Computed values

At the MS1 level, B2STa3 in P63/mmc, No. 194 shows a volume of 13.2 Å³/atom. According to SevenNet-0 (machine-learned potential), Cu5W in R32, No. 155 has a bulk modulus of 162 GPa.